DFT results

Li2NiTiO4 in P2/c, no. 13; r²SCAN+U; crystal density 4.35 g/cc; decomposition energy (negative if stable) 13 meV per atom
PbPtSe in P3121, no. 152; DFT (r2SCAN); crystal density 11.29 g/cc; energy of cohesion 4.13 eV atom⁻¹; DOS(E_F) 0.318 per eV per atom